With DFT-HSE06, we obtain for dilithium oxide (P6_3mc) a computed direct gap Eg^dir of 6.30 eV.

With DFT-HSE06, we obtain for Li2ZrTeO6 (R3) a computed direct gap Eg^dir of 5.21 eV.

Calculations on AcKS2 (R-3m) with DFT-HSE06 yield a computed direct gap Eg^dir of 3.92 eV.

Calculations on ullmannite-type IrBiTe with DFT-HSE06 yield a computed direct gap Eg^dir of 1.24 eV.

Calculations on Sn2Cs2O3 (R-3m) with DFT-HSE06 yield a computed direct gap Eg^dir of 1.69 eV.

Calculations on ScCsSe2 (R-3m) with DFT-HSE06 yield a computed direct gap Eg^dir of 2.92 eV.

With DFT-HSE06, we obtain for rubidium tantalate (R3m) a computed direct gap Eg^dir of 4.51 eV.

Calculations on majindeite (Mo3Mg2O8) with DFT-r2SCAN yield a computed direct gap Eg^dir of 1.99 eV.

Calculations on calcium cyanate (R32) with DFT-HSE06 yield a computed direct gap Eg^dir of 5.43 eV and a density ρ of 2.60 g/cm3.

Calculations on Ba4SnS4F4 (I-42m) with DFT-HSE06 yield a computed direct gap Eg^dir of 3.79 eV.

With DFT-HSE06, we obtain for AgRhC2O6 (R-3c) a computed direct gap Eg^dir of 3.69 eV.

Calculations on LaLiF4 (I4_1/a) with DFT-HSE06 yield a computed direct gap Eg^dir of 9.93 eV.

With DFT-HSE06, we obtain for half-Heusler BiCoZr a computed direct gap Eg^dir of 2.27 eV.

Calculations on CaSr2Si3P6 (I-42d) with DFT-HSE06 yield a computed direct gap Eg^dir of 1.94 eV.

Calculations on SnHg2Cl6 (P-1) with DFT-r2SCAN yield a computed direct gap Eg^dir of 2.65 eV.

Calculations on ScBi2O4Br (P4/mmm) with DFT-HSE06 yield a computed direct gap Eg^dir of 2.93 eV.

Calculations on beryllium dibromide (P4_2/nmc) with rev-vdW-DF2 yield a computed direct gap Eg^dir of 4.15 eV.

Calculations on NaCl-type copper monobromide with DFT-HSE06 yield a computed direct gap Eg^dir of 3.69 eV and a density ρ of 6.02 g/cm3. In experiments on CuBr (F-43m), the band gap is 2.94 eV (298 K). In experiments on CuBr (γ, F-43m), the density is 5.132 g/cm³ (289 K, pycnometry).

With DFT-HSE06, we obtain for Rb3AgSn4 (Pmmn) a computed direct gap Eg^dir of 1.16 eV.

With r2SCANh, we obtain for TiCuRbTe3 (Pnna) a computed direct gap Eg^dir of 1.58 eV and a density ρ of 4.69 g/cm3.

With DFT-HSE06, we obtain for GeOF2 (C2/c) a computed direct gap Eg^dir of 4.62 eV.

Calculations on SnBa2P2F2 (P-4m2) with BEEF-vdW yield a computed direct gap Eg^dir of 0.58 eV.

Calculations on SnSr2Se3 (Imm2) with DFT-HSE06 yield a computed direct gap Eg^dir of 1.07 eV and a computed Eg (with SOC) of 1.03 eV.

Calculations on VMoO5(OH) (P1) with DFT-HSE06 yield a computed direct gap Eg^dir of 3.09 eV.

Calculations on WSeBr4 (Cm) with DFT-HSE06 yield a computed direct gap Eg^dir of 1.35 eV.

Calculations on MgPdI6 (P312) with DFT-HSE06 yield a computed direct gap Eg^dir of 1.21 eV.

Calculations on Mo3Se2S4 (Cmcm) with DFT-HSE06 yield a computed direct gap Eg^dir of 1.53 eV.

Calculations on Mg2Li2Ge2Te5 (P-3m1) with DFT-HSE06 yield a computed direct gap Eg^dir of 1.47 eV and a computed Eg (with SOC) of 1.13 eV.

Calculations on CsSbO2 (C2/c) with DFT-HSE06 yield a computed direct gap Eg^dir of 3.40 eV, a density ρ of 4.81 g/cm3 and an E_hull (compound itself excluded from the hull) of -40 meV per atom.

With DFT-HSE06, we obtain for AuI2Cl (P-42_1m) a computed direct gap Eg^dir of 1.40 eV.

With DFT-r2SCAN, we obtain for Li2Ca2C3O9 (C2) a computed direct gap Eg^dir of 5.99 eV.

Calculations on In2Ba3O5F2 (I4/mmm) with DFT-HSE06 yield a computed direct gap Eg^dir of 4.31 eV, a density ρ of 6.29 g/cm3 and an E_hull (compound itself excluded from the hull) of 16 meV per atom.